DFT results

RPBE gives the O2/β-Mo2N(001) adsorption system, bare surface (not dissociated, surface concentration 0.69E14 cm-2) (remark: the same calculation in r2SCAN+rVV10 missed its lab check; the surface is metastable, as it has a lower form; at best metastable, as a reacted form is lower in r2SCAN+rVV10) a ΔE_ads (negative means binding) of -2.21 eV.
transition-state theory on rev-vdW-DF2//r2SCAN+rVV10 predicts that the reaction C2H2N3* + H2 → triazole + H* at a full inhibitor layer of 1,2,4-triazole (bound by triazole + OH* → C2H2N3* + H2O; 2.7 per nm²) on amorphous Al2O3 film surface with an areal OH density of 7.2/nm² (1.11 nm² supercell, gas pressure 10 Pa) (remark: r2SCAN+rVV10 missed its lab check on layers' densities and losses; one patch of a glass that a learned potential made; the slab has a lower form) has an Arrhenius activation energy for reaction from the adsorbed state (250 °C) of 2.55 eV, a common logarithm of the forward reaction rate coefficient (per second, from the adsorbed state) at 250 °C of -12.7, a log10 of the rate constant of the reverse reaction in s⁻¹ at 250 °C of 7.1, an Arrhenius-form activation energy for release of the gaseous product from the surface at 250 °C of 0.66 eV, a 250 °C desorption rate constant of the gaseous product, as log10(k/s⁻¹) of 11.8 and a log10 of the reactive uptake coefficient at 250 °C of -27.3.